First-principles data

r2SCAN+rVV10 run on Ba₂PtCu (R3m, no. 160) finished: shear modulus = 7.0 GPa, Young's modulus (Y) = 19.0 GPa, Poisson's coefficient ν = 0.35, crystal density = 6.17 g/cm3, bulk modulus under hydrostatic loading = 18.7 GPa, universal anisotropy index A^U = 8.9
DFT-r2SCAN run on SrCu₆Al (Immm, no. 71) finished: unscreened Drude ħω_p = 5.87 eV, lowest principal unscreened plasma frequency = 4.33 eV, lowest plasmon energy = 11.29 eV, plasmonic quality factor −ε1/ε2 at 633 nm = 1.4, solar absorptivity of the opaque material = 26 %, visible transmittance T_vis at a film thickness of 10 nm = 39 %